DFT results

r2SCAN on r2SCAN+rVV10 geometries run on clean AlN(10-10), reacted BCl3 (split into BCl2 (on Al and N) and Cl (on Al)), at a coverage of 1.08/nm² (remark: other products may be lower) finished: adsorption-induced vacuum level shift ΔE_vac (relative to the surface without adsorbate) = 0.31 eV
r2SCAN on r2SCAN+rVV10 geometries run on α-cristobalite SiO2(101) with 4.9 single silanols per nm², adsorbed product of the step O-Si(SiCl3)Cl2* + NH3 → O-Si(SiCl3)Cl(NH2)* + HCl (earlier: Si2Cl6 binds at O-H and loses Cl as HCl; SiCl3 = trichlorosilyl), coverage 0.61 per nm² (remark: the product may have lower forms) finished: adsorption-induced vacuum level shift ΔE_vac (relative to the surface without adsorbate) = -0.24 eV
r2SCAN on r2SCAN+rVV10 geometries run on a-Al2O3 (7.2 OH/nm²), intact adsorbed SiH3Cl, at a coverage of 0.90/nm² (remark: one small patch, and a learned potential made the glass; the surface is metastable, as it has a lower form; a bond of the surface opens) finished: adsorption-induced vacuum level shift ΔE_vac (relative to the surface without adsorbate) = 0.25 eV
r2SCAN on r2SCAN+rVV10 geometries run on Cl-terminated Si(100)-(2×1) (one Cl per dimer atom), reacted acetone (inserted into a surface Si-Si bond), at a coverage of 0.85/nm² (remark: other products may be lower) finished: adsorption-induced vacuum level shift ΔE_vac (relative to the surface without adsorbate) = -0.45 eV
r2SCAN on r2SCAN+rVV10 geometries run on (0001) face of beta-Si3N4 bearing 6.0 NH2 and 6.0 NH species per square nanometre, intact adsorbed SiF4, at a coverage of 0.67/nm² finished: adsorption-induced vacuum level shift ΔE_vac (relative to the surface without adsorbate) = 1.16 eV
r2SCAN on r2SCAN+rVV10 geometries run on a-InGaZnO4 (6.9 OH/nm²), intact adsorbed HNMe2, at a coverage of 0.86/nm² (remark: one small patch, and a learned potential made the glass; the surface is metastable, as it has a lower form) finished: adsorption-induced vacuum level shift ΔE_vac (relative to the surface without adsorbate) = -0.57 eV
r2SCAN on r2SCAN+rVV10 geometries run on amorphous HfO2 with 6.7 OH per nm², intact adsorbed XeF2, coverage 0.84 per nm² (remark: one small patch, and a learned potential made the glass; at best metastable, as a reacted form is lower) finished: adsorption-induced vacuum level shift ΔE_vac (relative to the surface without adsorbate) = -0.19 eV
r2SCAN on r2SCAN+rVV10 geometries run on adsorbate-free Ge(100) with buckled Ge-Ge dimers in a p(2×2) arrangement, reacted GeH4 (split into GeH3 (on Ge) and H (on Ge)), at a coverage of 0.78/nm² (remark: other products may be lower) finished: adsorption-induced vacuum level shift ΔE_vac (relative to the surface without adsorbate) = -0.08 eV